Task: estimate the r2SCAN result for TbIr3B2 (space group P6/mmm).
Answer: B_0 265 GPa

Q: What does r2SCAN+U give for Y2W2O7 (space group I4_1/a)?
A: The B_0 is 200 GPa.

Q: What does r2SCAN give for the (100) surface of Fe2Ga5N7 (space group Imm2)?
A: The r2SCAN energy change on adsorption of CH4 without dissociation is -0.16 eV.

Task: estimate the r2SCAN+rVV10 result for V2O5·3H2O (space group P1).
Answer: shear modulus 18 GPa and elastic modulus (E) 47 GPa